First-principles data

Si(100)-(2×1) with one Cl on each dimer atom and adsorbed SnCl4, 0.85 intact molecules per nm² by r²SCAN+rVV10 (remark: not checked against measurements) → adsorbate binding energy E_b (more negative = stronger binding) -0.33 eV